First-principles data

amorphous InGaZnO4, O atom (bonded to 2 In, 1 Ga and 1 Zn; 2.71 Å from the defect) at an O vacancy (charge 0; the missing O was bonded to 2 In and 1 Ga; nearest metals In at 1.9 Å, In at 1.9 Å, Ga at 3.0 Å, In at 3.1 Å and Ga at 3.5 Å) by HSE06 on r²SCAN geometries (remark: such values missed their lab check; a learned potential made the glass) → nuclear quadrupole coupling constant C_Q of ¹⁷O 5.04 MHz
quartz (SiO2) (#154), oxygen–silicon divacancy, charge +1, spin 1/2, about C1 symmetry, nucleus: O with 2 Si at 1.71 to 1.72 Å, part of the defect, 2.93 Å from the atom with the most spin by HSE (remark: this charge is never the stable one) → smallest-magnitude principal value of the ¹⁷O hyperfine tensor 0.20 MHz, ¹⁷O A-tensor eigenvalue of intermediate magnitude 0.40 MHz, largest-magnitude principal value of the ¹⁷O hyperfine tensor -3.17 MHz, core contribution to the ¹⁷O Fermi contact term 0.74 MHz
amorphous HfO2 with 6.7 OH per nm², reaction Hf(NMe2)4 → HfC8H24N4(H)* (in which the surface's O-H bond parts, with what it took from the surface in brackets; Hf(NMe2)4 = tetrakis(dimethylamido)hafnium) at a full inhibitor layer of trichloro(propyl)silane (bound by Si(nPr)Cl3 + H* → SiC3H7Cl2* + HCl; 2.5 per nm²), less one molecule per cell,, 1.19 nm² cell by ωB97M-V//r²SCAN+rVV10 (remark: not checked against measurements; one patch of a glass that a learned potential made) → transition-state energy relative to the separated reactants -0.87 eV, surface reaction barrier starting from the adsorbed state 0.25 eV, change in transition-state energy on inhibition, inhibited minus uninhibited, most favourable site on each surface 1.77 eV
the reaction RuO(dmpd)* → RuO* + dmpd* on Ru(0001), dmpd: 2,4-dimethylpentadienyl by harmonic transition-state theory on r²SCAN+rVV10//rev-vdW-DF2 (remark: the same calculation in rev-vdW-DF2 missed its lab check on barriers; the barrier may be far too high, as the path may not begin at the reactant's lowest pose; an earlier saddle may be higher) → log10 of the rate constant of the forward reaction in s⁻¹ at 200 °C 1.3, log10 of the rate constant of the forward reaction in s⁻¹ at 300 °C 3.3, log10 of the rate constant of the forward reaction in s⁻¹ at 400 °C 4.7, lg(k_rev/s⁻¹) at 300 °C, site-normalised, unit coverages 2.6
β-Si3N4(0001) with 6.0 NH2 and 6.0 NH per nm², C atom (in CH3; bonded to 3 H, and to N of the surface) of reacted CH2 (turned into CH3 (with H from the slab, on N)), coverage 0.67 per nm² by PBEsol ΔSCF on r²SCAN+rVV10 geometries (remark: not checked against measurements; other products may be lower) → ΔE_B(C 1s) relative to C bound to 4 H in CH4(g) -1.04 eV
surface reaction MoOBr_ads → MoO_ads + Br_ads on single-crystal Mo(321) by rev-vdW-DF2 (remark: this method puts whole depositions too far uphill) → surface reaction energy ΔE, each adsorbate in its own cell -0.34 eV
titanium–cobalt neutral-atom pair in isolation, lowest electronic state found, head-on collision, by centre-of-mass energy by scalar-relativistic LDA (remark: not checked against measurements) → distance of closest approach at 1 eV 1.324 Å, distance of closest approach at 3 eV 1.290 Å, distance of closest approach at 10 eV 1.205 Å, distance of closest approach at 30 eV 1.073 Å, distance of closest approach at 100 eV 0.876 Å, distance of closest approach at 300 eV 0.688 Å
Cu2O(100) with a bridging OH density of 5.6 nm⁻², as a model of the native oxide on Cu, ethanol adsorbed, 1.43 nm² cell by transition-state theory on rev-vdW-DF2//r²SCAN+rVV10 (remark: not checked against measurements) → Arrhenius desorption activation energy of the intact molecule at 250 °C 0.56 eV, log10 of the molecular desorption rate constant in s⁻¹ at 150 °C 9.8, log10 of the molecular desorption rate constant in s⁻¹ at 250 °C 11.1, log10 of the molecular desorption rate constant in s⁻¹ at 350 °C 12.0, log10 of the molecular desorption rate constant in s⁻¹ at 450 °C 12.6